At the detailed balance with unit sticking on r²SCAN+rVV10//rev-vdW-DF2 level, adsorbed F atom on Cu(111) (remark: the same calculation in rev-vdW-DF2 missed its lab check on binding energies) shows a log10 of the desorption rate constant in s⁻¹ (200 °C) of -29.1, a log10 of the desorption rate constant in s⁻¹ (300 °C) of -21.5 and a log10 of the desorption rate constant in s⁻¹ (400 °C) of -16.2.
At the detailed balance with unit sticking on optB88-vdW//rev-vdW-DF2 level, BHF₂ on Mo(110) (remark: the same calculation in rev-vdW-DF2 missed its lab check on binding energies) shows a log10 of the desorption rate constant in s⁻¹ (200 °C) of 5.2, a log10 of the desorption rate constant in s⁻¹ (300 °C) of 7.2 and a log10 of the desorption rate constant in s⁻¹ (400 °C) of 8.6.
According to detailed balance with unit sticking on optB88-vdW//rev-vdW-DF2, the cyclic adsorbate cyclo[CH₂CH₂CH₂CH₂CH₂CH₂] on a Ru(101̄1) slab (remark: the same calculation in rev-vdW-DF2 missed its lab check on binding energies) has a log10 of the desorption rate constant in s⁻¹ (200 °C) of 6.6, a log10 of the desorption rate constant in s⁻¹ (300 °C) of 8.1 and a log10 of the desorption rate constant in s⁻¹ (400 °C) of 9.1.
At the detailed balance with unit sticking on optB88-vdW//rev-vdW-DF2 level, SiHCl3 adsorbed on Ni/Si-terminated NiSi(111) (remark: the same calculation in rev-vdW-DF2 missed its lab check on binding energies) shows a log10 of the desorption rate constant in s⁻¹ (200 °C) of 11.2, a log10 of the desorption rate constant in s⁻¹ (300 °C) of 11.9 and a log10 of the desorption rate constant in s⁻¹ (400 °C) of 12.4.
At the detailed balance with unit sticking on optB88-vdW//rev-vdW-DF2 level, Ru(CO)₄ adsorbed on the (100) facet of RuAl with Al as the terminating layer (remark: the same calculation in rev-vdW-DF2 missed its lab check on binding energies) shows a log10 of the desorption rate constant in s⁻¹ (200 °C) of -14.9, a log10 of the desorption rate constant in s⁻¹ (300 °C) of -9.3 and a log10 of the desorption rate constant in s⁻¹ (400 °C) of -5.4.
According to detailed balance with unit sticking on rev-vdW-DF2, Al(C₂H₅)₃* on Al-terminated θ-CuAl₂(001) (remark: this method missed its lab check on binding energies) has a log10 of the desorption rate constant in s⁻¹ (200 °C) of 5.5, a log10 of the desorption rate constant in s⁻¹ (300 °C) of 7.7 and a log10 of the desorption rate constant in s⁻¹ (400 °C) of 9.1.
At the detailed balance with unit sticking on optB88-vdW//rev-vdW-DF2 level, HF on Si-terminated hexagonal MoSi₂(101̄1) (remark: the same calculation in rev-vdW-DF2 missed its lab check on binding energies) shows a log10 of the desorption rate constant in s⁻¹ (200 °C) of 11.3, a log10 of the desorption rate constant in s⁻¹ (300 °C) of 11.7 and a log10 of the desorption rate constant in s⁻¹ (400 °C) of 11.9.
At the detailed balance with unit sticking on optB88-vdW//rev-vdW-DF2 level, Co(CO)₃(NO)/CoSi(100) with mixed Co/Si termination (remark: the same calculation in rev-vdW-DF2 missed its lab check on binding energies; a pose with a barely broken bond is lower; some starts fell apart, so it may be short-lived) shows a log10 of the desorption rate constant in s⁻¹ (200 °C) of -1.1, a log10 of the desorption rate constant in s⁻¹ (300 °C) of 2.3 and a log10 of the desorption rate constant in s⁻¹ (400 °C) of 4.8.